First-principles data

acetylacetone (enol) adsorbed on fluorinated bixbyite Y2O3(111), with 3.1 bridging F per nm² (coverage 0.52 per nm², intact) was studied in rev-vdW-DF2//r²SCAN+rVV10 (remark: not checked against measurements; at best metastable, as a reacted form is lower in r2SCAN+rVV10), where its adsorption energy (negative if bound) equals -1.27 eV.